Within rev-vdW-DF2, cyclo-CH(O)CH2CHCHCHCH adsorbed on Ru(10-15) (remark: this method missed its lab check) is found to have a reaction energy to form it from the gases H2O, CH4 and H2 of 4.20 eV.
Within r²SCAN+rVV10, an unsupported 12-cation-layer (001) slab cleaved from ferroelectric o-HfO2 (Pca21) (polar axis: c, supercell: 1×2, negative-to-positive face transfer: 1 O²⁻ per 52 Å²) (remark: not checked against measurements) is found to have an ECoN in cation layer 1 (numbered from the positive face of the polarization) of 4.8, an ECoN in cation layer 2 (numbered from the positive face of the polarization) of 6.6, an ECoN in cation layer 3 (numbered from the positive face of the polarization) of 6.9, an ECoN in cation layer 4 (numbered from the positive face of the polarization) of 6.8, an ECoN in cation layer 5 (numbered from the positive face of the polarization) of 6.8 and an ECoN in cation layer 6 (numbered from the positive face of the polarization) of 6.8.
Within r²SCAN+rVV10, an unsupported (110) nanosheet comprising 4 cationic layers of t-Hf0.5Zr0.5O2 (P42/nmc) (indexed on a 3.6 × 3.6 × 5.2 Å cell, Hf and Zr in alternate planes, in-plane lattice relaxed, with areas as cut, bare, held to its symmetry) (remark: this method missed its lab check; keeps its phase only while its symmetry is held) is found to have a Δd_1,2/d_bulk (cation layers counted from the surface, average of both surfaces) of 4.0 % and a Δd_2,3/d_bulk (cation layers counted from the surface, average of both surfaces) of 1.9 %.
An O atom (neighbours Ga at 1.81 Å (which has 4 O), Ga at 1.94 Å (5 O), In at 2.07 Å (5 O)) in amorphous InGaZnO4 (defect-free, quenched sample 6) was studied in r²SCAN ΔSCF (remark: not checked against measurements; a learned potential made the glass), where its O 1s chemical shift in binding energy, referenced to the average of all O sites in the defect-free film equals 0.32 eV.
Within ωB97M-V/SMD//B3LYP-D4 with no outer waters, the aqueous conversion of [Bi(H2O)8]³⁺ (square antiprismatic, singlet) to [Bi(H2O)7]³⁺ (capped trigonal prismatic, singlet) (liquid water as the balancing species) (remark: not checked against measurements) is found to have a ΔG°(25 °C) of 16.7 kJ/mol.
Within r²SCAN, orthorhombic AuCa3 (Pnma, #62) (r2SCAN-relaxed structure, c < a < b) is found to have an areal ballistic conductance for transport normal to the (001) plane of 0.350 ×10¹⁵ S/m², an areal ballistic conductance for transport normal to the (100) plane of 0.309 ×10¹⁵ S/m², an areal ballistic conductance for transport normal to the (010) plane of 0.361 ×10¹⁵ S/m², an areal ballistic conductance for transport normal to the (110) plane of 0.346 ×10¹⁵ S/m², an areal ballistic conductance for transport normal to the (101) plane of 0.319 ×10¹⁵ S/m² and an areal ballistic conductance for transport normal to the (011) plane of 0.362 ×10¹⁵ S/m².
Interstitial Nb in Si (total magnetization (μB): 3 for q = +2, 2 for q = +1) was studied in r²SCAN, where its mass-weighted lattice relaxation ΔQ between the +2 and +1 charge states equals 0.82 amu^½ Å and its largest single-atom relaxation between charge states +2 and +1 equals 0.05 Å.
gaseous SiCl2(OSiH3) (name: dichloro(siloxo)silicon) was studied in ωB97M-V//ωB97X-D3(BJ), where its ΔE_relax (cation, neutral geometry → cation geometry) equals -1.57 eV and its energy change of the anion on relaxation from the neutral geometry equals -1.14 eV.